Simulation summary

- Sc₂Ge₂O₇ (space group P2₁/c): DFT (r2SCAN) E_form -2.78 eV per atom
- Mn2SeSO8 (space group Amm2): DFT (PBEsol) E_form -1.23 eV per atom
- Cs2SeO3 (space group P-3m1): DFT (r2SCAN) E_form -1.62 eV per atom
- Zr2TaRh (space group P4/mmm): r²SCAN+rVV10 E_form -0.39 eV per atom
- K2CdGeSe3S (space group Cm): DFT (LDA) (remark: doubtful: it includes the strain energy of another functional's geometry) E_form -0.81 eV per atom
- Mo₂CoIr₂Si₄ (space group Imm2): BEEF-vdW (remark: doubtful: it includes the strain energy of another functional's geometry) E_form -0.28 eV per atom
- Sc2PdAu (space group P4/mmm): DFT (r2SCAN) E_form -0.91 eV per atom
- IrRuRh₄Ni₂Al₈ (space group Imm2): optB86b-vdW (remark: doubtful: it includes the strain energy of another functional's geometry) E_form -0.89 eV per atom
- Mo₂STe₃ (space group C2/m), sheet, 1-layer: hybrid DFT (HSE06) (remark: doubtful: it includes the strain energy of another functional's geometry) E_form -0.46 eV per atom
- Cu5Sb (space group C2/m): DFT (LDA) (remark: doubtful: it includes the strain energy of another functional's geometry) E_form 0.08 eV per atom
- PdNiAuIn₂ (space group P3m1): MACE-MPA-0 (machine-learned potential) E_form -0.23 eV per atom
- MgZn2F6 (space group P-31m): hybrid DFT (HSE06) E_form -2.86 eV per atom
- YPd₂Sn₂ (space group P4/nmm): rev-vdW-DF2 (remark: doubtful: it includes the strain energy of another functional's geometry) E_form -0.70 eV per atom
- Sr₂Ni₃ (space group P3̄m1): MACE-MPA-0 (machine-learned potential) E_form -0.07 eV per atom
- V₆AlFeN₂ (space group Amm2): MACE-MPA-0 (machine-learned potential) E_form -0.60 eV per atom
- ZrInSeS (space group R3m): DFT (LDA) (remark: doubtful: it includes the strain energy of another functional's geometry) E_form -1.18 eV per atom
- In₃Ga₃Al₂P₂As₆ (space group C2): DFT (PBEsol) E_form -0.31 eV per atom
- HfZr₂Se₂Te₄ (space group Cm): r²SCAN+D3(BJ) E_form -1.20 eV per atom
- Ag₅SnSe₆ (space group C2/m): r²SCAN+SOC (remark: doubtful: it includes the strain energy of another functional's geometry) E_form -0.18 eV per atom
- Sr₄Ni₄Sn₂Si₅Ge (space group Cm): hybrid DFT (HSE06) (remark: doubtful: it includes the strain energy of another functional's geometry) E_form -0.47 eV per atom
- RbLi₂BiCl₆ (space group R3̄): MACE-MPA-0 (machine-learned potential) E_form -1.66 eV per atom
- CrIrCo2 (space group Cmcm): N12 (remark: doubtful: it includes the strain energy of another functional's geometry) E_form -0.13 eV per atom
- Cd2SnPbAs2Sb2 (space group P1): SG4 E_form 0.08 eV per atom
- In₂Ga₂TeS₃ (space group Fmm2): DFT (r2SCAN) E_form -0.55 eV per atom
- La₂Al₂SiGeO₁₀ (space group C2): hybrid DFT (HSE06) E_form -3.08 eV per atom
- Ti₈AlGa₅ (space group C2/m): SevenNet-0 (machine-learned potential) E_form -0.37 eV per atom
- ZrCu₂Zn (space group Fm3̄m): PET-MAD-S 1.6 (machine-learned potential) E_form -0.25 eV per atom
- Ga₂Al₅N₇ (space group Imm2): optB86b-vdW (remark: doubtful: it includes the strain energy of another functional's geometry) E_form -1.31 eV per atom
- Ta2Nb2V3C7 (space group R-3m): r²SCAN+SOC (remark: doubtful: it includes the strain energy of another functional's geometry) E_form -0.62 eV per atom
- MoTe₂, sheet: MS0 E_form -0.27 eV per atom
- Hg₅S₃Se₂ (space group C2): DFT (PBEsol) E_form -0.20 eV per atom
- Nb₂Pt₂S₆TeSe (space group Cm): DFT (LDA) (remark: doubtful: it includes the strain energy of another functional's geometry) E_form -0.69 eV per atom